DFT results

[r2SCAN ΔSCF] amorphous InGaZnO4 (cooled at 270 K/ps), O atom (neighbours Ga at 1.83 Å (which has 4 O), In at 2.10 Å (4 O), In at 2.19 Å (4 O); 2.53 Å from the defect) at interstitial H (charge -1; as H on metal; nearest metals Ga at 1.7 Å, In at 2.0 Å, In at 2.7 Å, Ga at 3.1 Å and Ga at 3.1 Å) (remark: not checked against measurements; a learned potential made the glass; usually not the lowest form at this charge; without the cell's charged background, about 0.2 eV higher per unit of positive charge): O 1s chemical shift in binding energy, referenced to the average of all O sites in the defect-free film = 0.04 eV
[LAK on r2SCAN geometries] a-InGaO (In:Ga = 1:1), O atom (bonded to 1 In and 2 Ga; 2.90 Å from the defect) at interstitial H (charge +1; as a hydroxyl; nearest metals In at 2.6 Å, Ga at 2.8 Å, In at 2.8 Å, Ga at 3.0 Å and Ga at 3.0 Å) (remark: such values missed their lab check; a learned potential made the glass): ¹⁷O NMR quadrupolar coupling parameter C_Q = 5.39 MHz
[HSE06] 4H-SiC, oxygen at an interstitial site (remark: a further charge may be stable; a lower state may be missing; this method missed its lab check): highest stable charge state = 0.00 e, q_min (lowest stable charge state) = -2 e
[r2SCAN+rVV10] substrate-free HfO2 film with a thickness of 6 cation layers, cut parallel to the (001) plane of the polar Pca21 crystal, polar axis ∥ c, per 1×2 cell of 52 Å²: 2 OH⁻ on the positive face, 2 H⁺ on the negative face, 2 Sm-for-Hf substitutions, 1 O vacancy, with Sm in the surface cation layer at the negative end of the polarization (remark: this method missed its lab check; the doped film is only metastable with the dopants in the middle): segregation energy from the film's middle (negative if favorable) = -0.490 eV per Sm
[rev-vdW-DF2] SiH4 adsorbed on Si-terminated C54-TiSi2(111) precovered with 10.3 Cl per nm², 1.36 nm² cell (remark: the surface itself rearranges; the layer rearranges into a lower form than its reference; the layer has a lower arrangement that the search missed; may include a further rebuilding of the surface): Bader charge on the adsorbate (net) = 0.01 e, change in surface work function after adsorption = 0.00 eV, ω_max of the adsorbate (harmonic) = 2180 1/cm
[rev-vdW-DF2] HCHO on Mo(110) (remark: this method missed its lab check on binding energies): harmonic ΔG_ads at 200 °C, 10 Pa = -1.12 eV, harmonic ΔG_ads at 300 °C, 10 Pa = -0.86 eV, harmonic ΔG_ads at 400 °C, 10 Pa = -0.60 eV
[rev-vdW-DF2//r2SCAN+rVV10] SiCl4 on clean β-Si3N4(10-10), non-dissociative adsorption, θ = 0.76 nm⁻² (remark: not checked against measurements; at best metastable, as a reacted form is lower in r2SCAN+rVV10): electronic adsorption energy ΔE_ads, exothermic negative = -0.75 eV
[r2SCAN+rVV10] Y/F co-substituted polar orthorhombic HfO2, Y at 6.25% of the cation sublattice and F at 3.12% of the anion sublattice, zero stress, single Hf30Y2O62F2 SQS, homogeneous polarization switching via Pbcm, O ions crossing the cation planes: average displacement of the anions with respect to the cations = 0.702 Å, mean effective charge of an anion over its switching displacement = -1.97 e
[PBEsol (partly with r2SCAN force constants) + T-matrix and Boltzmann transport] monoclinic ZrO2, gallium substituting for zirconium, q = -1, defect density 1×10²⁰ cm⁻³, without phonon-carrier scattering, orientational average (remark: the same calculation in r2SCAN missed its lab check on dopants that give free carriers; the defect's scattering is probably a little low; the host's anharmonic force constants fit less well than usual): κL (300 K, boundary MFP 20 nm) = 4.64 W/m·K, κL (300 K, boundary MFP 100 nm) = 6.59 W/m·K, κL (300 K, boundary MFP 1000 nm) = 8.54 W/m·K
[r2SCAN-D4//PBE0-D3(BJ)] gas-phase reaction AlCp3 + H2O → AlCp2(OH) + CpH (remark: not checked against measurements): ΔH(298 K) of reaction = -76.6 kJ/mol
[CCSD(T) with measured sublimation enthalpies and rev-vdW-DF2's formation energy of the solid] reaction NbCl5(g) + 11/2 Si2Cl6(g) + H2(g) → NbSi2(s) + 9 SiCl4(g) + 2 HCl(g): heat of reaction at 298 K (ΔH) = -2.69 eV
[r2SCAN-D4//ωB97X-D3(BJ)] gas-phase silylation reaction AlCl3 + SiH2Cl2 → Al(SiHCl2)Cl2 + HCl (remark: not checked against measurements): molar reaction enthalpy ΔrH at T = 298 K = 150.0 kJ/mol
[HSE06 on r2SCAN geometries] amorphous In-Ga-Zn oxide (In:Ga:Zn = 10:1:1), In atom (bonded to 5 O at 2.07 to 2.24 Å), defect-free, quenched sample 2 (remark: such values missed their lab check, which had only other elements; a learned potential made the glass): ¹¹⁵In NMR quadrupolar coupling parameter C_Q = -285 MHz
[r2SCAN] rhombohedral InGaZnO4 (R3m) with Tl substituting for 25% of the In (3.1×10²¹ dopants per cm³), ordered uncharged dopants in a crystal with separate gallium and zinc layers, r2SCAN-optimized lattice of the undoped material, spin-orbit effects ignored (remark: not checked against measurements): EV(doped) − EV(undoped) with the host cores aligned = 0.008 eV, valence-band-edge spectral weight after doping = 99 %, Tl character of the VBM = 0.5 %, ΔEC on doping (host-core aligned) = -0.249 eV, spectral weight retained by the conduction band edge = 96 %, projection of the CBM state onto Tl = 14 %
[ωB97X-D3(BJ)] gaseous Zr(OMe)4(NH3)⁺, doublet, cation of: amminetetramethoxozirconium: net atomic charge of zirconium in the Hirshfeld scheme = 0.82 e, minimum Hirshfeld charge of any OMe ligand = -0.16 e, most positive Hirshfeld (stockholder) charge on a coordinated methoxy group = 0.28 e, partial charge carried by the NH₃ ligand in the Hirshfeld scheme = 0.34 e, Hirshfeld spin density on Zr = 0.00, minimum Hirshfeld spin population on a single methoxide ligand = 0.00
[DD-r2SCAN] alpha-Al2O3, hafnium substituting for aluminum, energetically preferred configuration in each charge state (remark: not checked against measurements): Ω_rel at q = 0 = 11.3 Å3
[transition-state theory with Eckart tunneling on r2SCAN-D4//ωB97X-D3(BJ)] gas-phase formation of HfH(CH3O)3 and CH3OSiH2SiH3 from Hf(CH3O)4 and Si2H6 via ligand exchange (remark: not checked against measurements): log10 of the bimolecular rate constant in cm³/(molecule·s) at 100 °C (high-pressure limit) = -20.3, log10 of the bimolecular rate constant in cm³/(molecule·s) at 200 °C (high-pressure limit) = -18.2, log10 of the bimolecular rate constant in cm³/(molecule·s) at 300 °C (high-pressure limit) = -17.3, log10 of the bimolecular rate constant in cm³/(molecule·s) at 400 °C (high-pressure limit) = -16.7
[RPBE on rescaled r2SCAN geometries] Ti (No. 194), neutral vacancy (remark: not checked against measurements): energy of formation = 2.05 eV; vs experiment: Ti (β (bcc), Im-3m): vacancy formation energy 1.55 eV
[RPBE] Ru at the Σ3 (111)[1-10] symmetric tilt grain boundary in fcc Cu, one solute atom per 0.66 nm² (remark: only its sign in r2SCAN was checked against measurements): Rice-Wang strengthening energy per solute atom (positive = strengthening, negative = embrittling), solute in its most stable site on either fracture surface = 0.09 eV
[LAK] Ni3Sn (No. 194), r2SCAN-relaxed structure: ⟨vF⟩ = 4.17 ×10⁵ m/s
[harmonic transition-state theory on RPBE//rev-vdW-DF2] elementary step CCHCH2CHCCH2CH2CHO* + O* → CCHCH2CCCH2CH2CHO* + OH* on Ru(0001): log10 of the forward rate constant in site⁻¹ s⁻¹ at 200 °C and unit coverages = 0.5, log10 of the forward rate constant in site⁻¹ s⁻¹ at 300 °C and unit coverages = 2.7, log10 of the forward rate constant in site⁻¹ s⁻¹ at 400 °C and unit coverages = 4.3, log10 of the reverse rate constant in s⁻¹ at 300 °C, per site at unit coverages = 2.0
[RPBE//r2SCAN+rVV10] H-precovered Si0.75Ge0.25(001)-(2×1), reaction site excepted, under −1.0% epitaxial strain to match Si, reaction Ge2H6(g) → GeH3* + GeH3* (dissociative adsorption) at the two atoms of one dimer (bare Ge and bare Ge), in-plane supercell area 2.36 nm² (remark: not checked against measurements; one random arrangement of the alloy; other bonds change too; the product isn't quite the equation's): E(product) − E(separated reactants) = 0.17 eV
[B2GP-PLYP-D3(BJ)//ωB97X-D3(BJ)] the gas-phase dissociative electron attachment e⁻ + RhCp(OH2) → Rh(OH2)⁻ (as loosely held pieces) + Cp (remark: not checked against measurements): thermochemical threshold at 0 K = 2.43 eV
[ωB97M(2)//PBE0-D3(BJ)] the gas-phase reaction Ru(MeCp)(dmpd) + NH3 → Ru(dmpd)(NH2) + MeCpH, dmpd: 2,4-dimethylpentadienyl (remark: not checked against measurements): ΔH(298 K) of reaction = 270.2 kJ/mol
[ωB97M-V/SMD//B3LYP-D4] the aqueous oxidation of the Ge-H bond of GeH2(GeH3)-H (a cluster model of germanium) by H2O2, 3 further explicit waters, etchant at 1 mol/L, one-step oxidation (remark: this method missed its lab check): G_rel of the reactant complex (RC) at 25 °C, with the infinitely separated reactants set to zero = 28.0 kJ/mol, G(product complex) − G(separated reactants) at 25 °C = -335.4 kJ/mol
[ωB97X-D3(BJ)] gaseous PdCpF⁻, doublet, anion of: (cyclopentadienyl)fluoropalladium: ZPE = 2.261 eV
[rev-vdW-DF2//r2SCAN+rVV10] H2O2 precursor or reactant on a dried a-SiO2 film surface with strained, exposed Si and 1.4 free OH/nm², non-dissociative adsorption, θ = 0.69 nm⁻² (remark: the same calculation in r2SCAN+rVV10 missed its lab check; one small patch, and a learned potential made the glass; the surface is metastable, as it has a lower form): electronic adsorption energy ΔE_ads, exothermic negative = -0.98 eV
[HSE06 on r2SCAN+rVV10 geometries] layered hexagonal Al0.67Sc0.33N alloyed with Ga (16.7% of the cation sublattice), flat layers imposed, epitaxially strained to the (0001) plane of the wurtzite phase at 0% biaxial strain, single Al24Sc16Ga8N48 SQS (remark: not checked against measurements): relative energy with respect to the wurtzite film = 268.1 meV per formula unit
[ωB97M-V//ωB97X-D3(BJ)] RhH(PF3) + PF3⁺ product channel in the gas-phase dissociation of RhH(PF3)2⁺ (remark: not checked against measurements): D(0 K) = 4.93 eV
[r2SCAN] hexagonal GaN, defect pair of hydrogen at an interstitial site and a nitrogen self-interstitial, charge state 0 (remark: such values missed their lab check): N 1s initial-state CLS (binding-energy scale, perfect-crystal reference) of one atom at a distance of 3.3 Å from the defect centre = 0.01 eV, nitrogen 1s initial-state core-level shift (CLS) in binding energy with respect to the pristine crystal, for the one atom with the lower value among 2 inequivalent types 3.5 Å from the center of the defect = 0.09 eV, N 1s BE(defective) − BE(pristine), initial state only, single atom, higher-valued of 2 kinds of site at 3.5 Å from the defect centre = 0.18 eV, N 1s initial-state CLS (binding-energy scale, perfect-crystal reference) of one atom at a distance of 3.7 Å from the defect centre = -0.34 eV, N 1s initial-state CLS (binding-energy scale, perfect-crystal reference) of one atom at a distance of 4.0 Å from the defect centre = 0.17 eV, N 1s initial-state CLS (binding-energy scale, perfect-crystal reference) of one atom at a distance of 4.3 Å from the defect centre = -0.35 eV
[PBEsol] the Σ41 (443)[1-10] symmetric tilt grain boundary in fcc Ir (remark: the same calculation in r2SCAN missed its lab check; a lower structure may exist): grain boundary energy per unit area = 1.587 J/m^2
[transition-state theory on rev-vdW-DF2//r2SCAN+rVV10 (no better than guessing on published processes)] bare Ru(0001) vs. a-HfO2 (6.7 OH/nm²), initial uptake of MoO2Cl2 after the inhibitor 3-hexyne (100 Pa; a full layer wherever it stays), precursor supplied at 10 Pa (remark: this method missed its lab check on sticking probabilities; first steps on ideal surfaces, not a film's selectivity; one patch of a glass that a learned potential made; the limits are for a further step that takes 1 s or no time; this approach missed its lab check on selectivity; uptake on Ru(0001) is rough): lower bound on the base-10 logarithm of the uptake rate on Ru(0001) relative to HfO2 at 250 °C = -13.8, lower bound on the base-10 logarithm of the uptake rate on Ru(0001) relative to HfO2 at 400 °C = -14.6, lower bound on the base-10 logarithm of the uptake rate on Ru(0001) relative to HfO2 at 550 °C = -14.7, maximum log10 ratio of uptake rates, Ru(0001) over HfO2, at 250 °C (upper bound) = -8.4, maximum log10 ratio of uptake rates, Ru(0001) over HfO2, at 400 °C (upper bound) = -7.4, maximum log10 ratio of uptake rates, Ru(0001) over HfO2, at 550 °C (upper bound) = -6.3